Computed values

ScInSTe2, two-dimensional crystal / DFT (PBEsol) / softest optical mode frequency at q = 0 (negative if unstable): 21.28 cm^-1
TiMn2 [P63/mmc], +2% biaxial strain in the (0001) plane / DFT (PBE) / density of electronic states g(E) within roughly 0.4 eV on either side of the Fermi level: 1.385 states/eV per atom / strain energy: 10.42 meV per atom / ⟨σ∥⟩ (tension positive): 6.444 GPa
MgLuIn3Al3 [P-4m2], on the lattice of MgLuIn3Ga3 / DFT (PBEsol) / average nearest-neighbor distance: 3.013 angstrom / average Al-site bond length (12 nearest neighbors): 3.064 angstrom
BaCd3Se4 [Pm-3m] / MACE-MPA-0 (machine-learned potential) / formation energy from the elements: -0.73 eV atom⁻¹
In2SeS, sheet / DFT (PBEsol) (remark: doubtful) / E_vac − E_CBM: 4.52 eV
TiTaMo4 [Amm2], +2.4% uniaxial strain along [001] / EAM (force field) / strain energy: 7.507 meV per atom / longitudinal stress in uniaxial tension (+) or compression (−): 6.200 GPa
GeSi5N8 [R-3m] / PBE0@PBE / calculated minimum direct band gap: 4.479 eV
NaK4Cl5 [R-3m], (0001) biaxial strain, ε = +1.2% / DFT (PBE) / atomic volume: 30.8 Å^3/atom